First-principles data

Ga5AlN5P (space group Cm) by HSE06 => calculated widest DOS gap near the Fermi level EF 0.818 eV, calculated E_LUMO − E_HOMO 0.818 eV